Within DFT-PBE, monoclinic Al4 Ga1 In1 N6 (space group Cm) (remark: doubtful) is found to have a m_h* (harmonic average over directions) of 0.869 m_e.